First-principles data

Q: What does optB88-vdW give for Sc₂PbSnO₆ [No. 146] (under biaxial strain of +3% in the (0001) plane)?
A: The computed band gap is 2.07 eV.

Q: What does HSE06 give for NaRbTe [F-43m]?
A: The formation energy from the elements is -1.00 eV atom⁻¹.